Calculated properties

Compound & Case & Functional & Remark & Result \\
\hline
Ga dangling bond with three N back-bonds where Zn replaces the Ga, near the SiO2/GaN interface on the polar faces & interface 1 (SiO2 on Ga-polar GaN(0001)), 0.6 Å into the GaN & HISS & one site in one model; a hybrid's energy for a metal is a doubtful reference; not checked against measurements & passivation reaction energy (negative if exothermic) exchanging atoms with hcp Zn and α-Ga (Fermi level at mid-gap of GaN) 0.63 eV \\
Ga dangling bond with three N back-bonds where Zn replaces the Ga, near the Si3N4/GaN interface on the polar faces & interface 1 (Si3N4 on Ga-polar GaN(0001)), 0.6 Å into the GaN & HSE06 & one site in one model; a hybrid's energy for a metal is a doubtful reference; not checked against measurements & passivation reaction energy (negative if exothermic) exchanging atoms with hcp Zn and α-Ga (Fermi level at mid-gap of GaN) 0.60 eV \\
a Ga dangling bond (backed by three N) with Zn in place of the Ga near the interface of SiO2 on the polar faces of Al0.25Ga0.75N & 0.6 Å into the Al0.25Ga0.75N from interface 1, the metal face, (0001), of Al0.25Ga0.75N against SiO2 & r²SCAN & one site in one model; not checked against measurements & passivation reaction energy (negative if exothermic) exchanging atoms with hcp Zn and α-Ga (Fermi level at mid-gap of Al0.25Ga0.75N) 0.35 eV \\